DFT results

According to HSE06 hybrid DFT, a Si dangling bond with back-bonds to two Si and one O near the interface between SiO2 and Si0.75Ge0.25(001) pseudomorphic to Si (0.7 Å into the Si0.75Ge0.25 from interface 2, total charge -1, reaction: Si-H + H in a bond of the channel → bare Si + H2) (remark: one path at one site in one model; the bonds that change differ from those named; this method missed its lab check) has an energy of the initial state relative to the neutral dangling bond alone, H2 in the gas and an electron at the conduction edge of Si0.75Ge0.25 of -0.04 eV and an energy of the transition state relative to the neutral dangling bond alone, H2 in the gas and an electron at the conduction edge of Si0.75Ge0.25 of 1.01 eV.